## rhombohedral Nb$_{2}$V$_{3}$Fe intermetallic [No. 166]
r2SCAN results
frequency of the lowest Γ-point optical mode (negative values denote imaginary frequencies): 142.3 cm^-1

## TaNbGe [Fmmm], +1% uniaxial strain along [001]
PBEsol results
frequency of the lowest Γ-point optical mode (negative values denote imaginary frequencies): 88.67 cm^-1

## C49 hafnium disilicide [No. 63], under 4 GPa
HSE06 results
frequency of the lowest Γ-point optical mode (negative values denote imaginary frequencies): 118.5 cm^-1

## tetragonal gallium aluminum arsenide (GaAl$_{6}$As$_{7}$) [No. 119]
PBEsol results
frequency of the lowest Γ-point optical mode (negative values denote imaginary frequencies): 51.96 cm^-1
orientationally averaged electronic relative permittivity ε$_{r}$,∞: 10.01
average κ$_{L}$ at 300 K: 38.87 W/m-K
basal-plane (⊥ c) lattice thermal conductivity at T = 300 K: 45.06 W/m-K
average lattice thermal conductivity of the isotopically pure crystal at 300 K: 39.05 W/m-K
long-wavelength refractive index n$_{∞}$ averaged over polarisation directions: 3.164

## ZrMoSe3Te [P3m1], +1% biaxial strain in the (0001) plane, other dimensions held
r²SCAN+rVV10 results
frequency of the lowest Γ-point optical mode (negative values denote imaginary frequencies): 18.52 cm^-1

## CoC2N2S2 [C2/m], at 1.5 GPa
rVV10 results
remark: doubtful
frequency of the lowest Γ-point optical mode (negative values denote imaginary frequencies): 80.38 cm^-1

## NiF3 [Pm-3m]
SevenNet-l3i5 (machine-learned potential) results
frequency of the lowest Γ-point optical mode (negative values denote imaginary frequencies): 148.6 cm^-1

## trigonal barium tantalum oxide (Ba$_{5}$Ta$_{4}$O$_{15}$) [No. 164], -1.6% strain applied along the [1$\bar{1}$00] axis
HSE06 results
frequency of the lowest Γ-point optical mode (negative values denote imaginary frequencies): 59.63 cm^-1

## orthorhombic ordered Ga$_{0.6}$In$_{0.4}$P$_{0.8}$Sb$_{0.2}$ [No. 44], fixed Ga$_{3}$In$_{2}$As$_{4}$Sb cell
PBEsol results
frequency of the lowest Γ-point optical mode (negative values denote imaginary frequencies): 42.27 cm^-1

## Ga4B2As5Sb [P3m1]
PET-MAD-S 1.6 (machine-learned potential) results
frequency of the lowest Γ-point optical mode (negative values denote imaginary frequencies): 43.85 cm^-1

## orthorhombic C$_{2}$MoSi$_{2}$Ti$_{3}$ [No. 25]
SevenNet-l3i5 (machine-learned potential) results
frequency of the lowest Γ-point optical mode (negative values denote imaginary frequencies): 124.0 cm^-1

## trigonal PtS$_{2}$SnTe$_{2}$ [No. 156], (0001) biaxial strain, ε = +2%
r²SCAN+D3(BJ) results
frequency of the lowest Γ-point optical mode (negative values denote imaginary frequencies): 27.47 cm^-1